DFT results

DFT (PBEsol) run on Ga migration along the Ti-terminated Rh(111)/TiN(111) coincidence interface, domain-matched at 16:13 surface unit cells, 13.9° twist, TiN carrying strains of -0.4% and -0.4% (remark: the same calculation in r2SCAN missed its lab check; an idealized interface; metastable, as the host can rebuild around the defect) finished: excess energy of the Ga_Rh–V_Rh defect complex over the most favorable Ga state there = 1.43 eV